Simulation summary

Calculations on an O vacancy with 2 H atoms added near the interface between amorphous Al<sub>2</sub>O<sub>3</sub> and monolayer WSe<sub>2</sub> (z = 1.7 Å into amorphous Al<sub>2</sub>O<sub>3</sub>, with z = 0 at interface 1) with TASK (remark: one site in one model; includes a wider rearrangement of the stack; the same calculation in HSE06 missed its lab check) yield a (+2/0) charge transition level above the VBM of monolayer WSe<sub>2</sub> of 0.47 eV.

Calculations on an interstitial H defect in the near-interface region of an amorphous HfO<sub>2</sub>/monolayer WSe<sub>2</sub> stack (z = 5.6 Å into a-HfO<sub>2</sub> (z = 0 at interface 2), nearest bonded atoms 1 O at q = +1 and 3 Hf at q = -1) with TASK (remark: one site in one model; one charge is only metastable; the same calculation in HSE06 missed its lab check) yield a (+1/0) charge transition level above the VBM of monolayer WSe<sub>2</sub> of 3.51 eV and a (0/-1) charge transition level above the VBM of monolayer WSe<sub>2</sub> of -0.53 eV.